DFT results

compound  space group  functional  result
intermetallic Mg5Ga5Al2  C2/m, No. 12  r2SCAN  EFG Vzz (Al) 1.18 ×10²¹ V/m²; electric field gradient asymmetry η at the aluminum nucleus 0.51; magnitude of the Al quadrupole coupling constant 4.19 MHz; position of the highest-frequency peak in the aluminum NQR spectrum 1.20 MHz
TlZn(SO4)Cl  P21/c, No. 14  r2SCAN  EFG Vzz (S) -2.58 ×10²¹ V/m²; electric field gradient asymmetry η at the sulfur nucleus 0.58; magnitude of the S quadrupole coupling constant 4.32 MHz; position of the highest-frequency peak in the sulfur NQR spectrum 2.28 MHz; EFG Vzz (Cl) 11.4 ×10²¹ V/m²; electric field gradient asymmetry η at the chlorine nucleus 0.03
C12H12N8NiO  P-1, No. 2  r²SCAN+rVV10  EFG Vzz (O) -12.5 ×10²¹ V/m²; electric field gradient asymmetry η at the oxygen nucleus 0.83; magnitude of the O quadrupole coupling constant 7.73 MHz; position of the highest-frequency peak in the oxygen NQR spectrum 2.10 MHz
intermetallic Mg5Pd4In  P4/mmm, No. 123  r2SCAN  EFG Vzz (In) -1.15 ×10²¹ V/m²; electric field gradient asymmetry η at the indium nucleus 0.00; magnitude of the In quadrupole coupling constant 21.6 MHz; position of the highest-frequency peak in the indium NQR spectrum 3.59 MHz
Y5P4Te  Immm, No. 71  r2SCAN  EFG Vzz (Te) -7.48 ×10²¹ V/m²; electric field gradient asymmetry η at the tellurium nucleus 0.40
aluminum hafnium oxide (Al2HfO5)  Cmcm, No. 63  r2SCAN  EFG Vzz (Al) 1.98 ×10²¹ V/m²; electric field gradient asymmetry η at the aluminum nucleus 0.29; magnitude of the Al quadrupole coupling constant 7.04 MHz; position of the highest-frequency peak in the aluminum NQR spectrum 2.08 MHz; EFG Vzz (Hf) -5.94 ×10²¹ V/m²; electric field gradient asymmetry η at the hafnium nucleus 0.45
Fe2HfF8  I-42m  r²SCAN+U  EFG Vzz (Fe) 18.7 ×10²¹ V/m²; electric field gradient asymmetry η at the iron nucleus 0.27; EFG Vzz (Hf) 13.8 ×10²¹ V/m²; electric field gradient asymmetry η at the hafnium nucleus 0.00; magnitude of the Hf quadrupole coupling constant 1125 MHz; position of the highest-frequency peak in the hafnium NQR spectrum 241 MHz
intermetallic Ti3MoGa  C2/m, No. 12  r2SCAN  EFG Vzz (Mo) -3.14 ×10²¹ V/m²; electric field gradient asymmetry η at the molybdenum nucleus 0.97; magnitude of the Mo quadrupole coupling constant 1.67 MHz; position of the highest-frequency peak in the molybdenum NQR spectrum 0.444 MHz; EFG Vzz (Ga) 5.99 ×10²¹ V/m²; electric field gradient asymmetry η at the gallium nucleus 0.02
C22H24Cl4Cu2N6S2  P-1  r²SCAN+rVV10  EFG Vzz (Cu) -12.2 ×10²¹ V/m²; electric field gradient asymmetry η at the copper nucleus 0.31; magnitude of the Cu quadrupole coupling constant 64.7 MHz; position of the highest-frequency peak in the copper NQR spectrum 32.8 MHz; EFG Vzz (S) -24.4 ×10²¹ V/m²; electric field gradient asymmetry η at the sulfur nucleus 0.73
intermetallic BaSrNiCu  R3m, No. 160  r²SCAN+rVV10  EFG Vzz (Cu) 5.15 ×10²¹ V/m²; electric field gradient asymmetry η at the copper nucleus 0.00; magnitude of the Cu quadrupole coupling constant 27.4 MHz; position of the highest-frequency peak in the copper NQR spectrum 13.7 MHz
BaCuSi2P3  P21/m, No. 11  r2SCAN  EFG Vzz (Ba) -3.08 ×10²¹ V/m²; electric field gradient asymmetry η at the barium nucleus 0.02; magnitude of the Ba quadrupole coupling constant 17.6 MHz; position of the highest-frequency peak in the barium NQR spectrum 8.80 MHz; EFG Vzz (Cu) 9.15 ×10²¹ V/m²; electric field gradient asymmetry η at the copper nucleus 0.11
intermetallic Sc2Pd5Sn  Pbam, No. 55  r2SCAN  EFG Vzz (Sc) -0.36 ×10²¹ V/m²; electric field gradient asymmetry η at the scandium nucleus 0.05; magnitude of the Sc quadrupole coupling constant 1.89 MHz; position of the highest-frequency peak in the scandium NQR spectrum 0.406 MHz; EFG Vzz (Sn) 7.89 ×10²¹ V/m²; electric field gradient asymmetry η at the tin nucleus 0.70
PbCdOCl2  P21/c, No. 14  r2SCAN  EFG Vzz (Pb) 45.3 ×10²¹ V/m²; electric field gradient asymmetry η at the lead nucleus 0.99; EFG Vzz (Cd) 8.25 ×10²¹ V/m²; electric field gradient asymmetry η at the cadmium nucleus 0.58; EFG Vzz (O) 1.00 ×10²¹ V/m²; electric field gradient asymmetry η at the oxygen nucleus 0.59
sodium carbide (Na2C2)  Immm, No. 71  r2SCAN  EFG Vzz (Na) -0.35 ×10²¹ V/m²; electric field gradient asymmetry η at the sodium nucleus 0.34; magnitude of the Na quadrupole coupling constant 0.883 MHz; position of the highest-frequency peak in the sodium NQR spectrum 0.450 MHz; EFG Vzz (C) -6.70 ×10²¹ V/m²; electric field gradient asymmetry η at the carbon nucleus 0.02
potassium lithium zinc oxide (KLiZnO2)  C2/m, No. 12  r2SCAN  EFG Vzz (K) -1.82 ×10²¹ V/m²; electric field gradient asymmetry η at the potassium nucleus 0.24; magnitude of the K quadrupole coupling constant 2.65 MHz; position of the highest-frequency peak in the potassium NQR spectrum 1.34 MHz; EFG Vzz (Li) -0.094 ×10²¹ V/m²; electric field gradient asymmetry η at the lithium nucleus 0.85
SrLa2YSe4  P2/m  r²SCAN+rVV10  EFG Vzz (Sr) -0.57 ×10²¹ V/m²; electric field gradient asymmetry η at the strontium nucleus 0.36; magnitude of the Sr quadrupole coupling constant 4.22 MHz; position of the highest-frequency peak in the strontium NQR spectrum 0.696 MHz; EFG Vzz (Y) 0.32 ×10²¹ V/m²; electric field gradient asymmetry η at the yttrium nucleus 0.42